Simulation summary

compound & system & method & remark & out-of-plane IR intensity per cell [km/mol] \\
\hline
α-cristobalite SiO2(101) with 4.9 single silanols per nm² & band of the antisymmetric Si-O stretch of O bonded to two Si (one mode per cell) at the reacting site before the step O-SiMe3* + BCl3 → O-BCl2* + SiMe3Cl (earlier: SiMe3(NMe2) binds at O-H and loses NMe2 as HNMe2), 1.6 nm² cell & r2SCAN+rVV10 & not checked against measurements & 390 \\